An H atom (neighbours In at 1.90 Å (which has 5 O), Zn at 1.92 Å (4 O); nearest O at 2.67 and 2.79 Å) at interstitial H (charge -1; as H on metal; nearest metals In at 1.9 Å, Zn at 1.9 Å, Zn at 2.5 Å, In at 3.2 Å and In at 3.3 Å) in amorphous phase of InGaZnO4 (3 K/ps quench) was studied in LAK on r2SCAN geometries (remark: such values missed their lab check, which had only other elements; a learned potential made the glass; usually not the lowest form at this charge; includes a lasting rearrangement of the glass), where its ²H quadrupole coupling C_Q (eQV_zz/h) equals 0.047 MHz and its EFG asymmetry parameter η equals 0.25.